DFT results

* SbAu3 (Pmmn, #59): GGA-PBEsol Debye characteristic temperature from elastic data 111.7 K
* Cd3HgS3Te (Cm, #8): PET-MAD-S 1.6 (machine-learned potential) Debye characteristic temperature from elastic data 174.8 K
* C2GeSi7 (Imm2, #44): PET-OMat-S (machine-learned potential) Debye characteristic temperature from elastic data 627.8 K
* Mo4C3 (Cmmm): GGA-PBEsol Debye characteristic temperature from elastic data 689.6 K
* HfNb5 (C2/m, #12): GGA-PBEsol Debye characteristic temperature from elastic data 228.7 K
* Ba2IrH5 (I4mm, #107): SOGGA Debye characteristic temperature from elastic data 227.1 K
* Sc2Se3 (R-3c): GGA-PBEsol Debye characteristic temperature from elastic data 294.1 K
* Sr3STe2 (I4/mmm): GGA-PBEsol Debye characteristic temperature from elastic data 237.7 K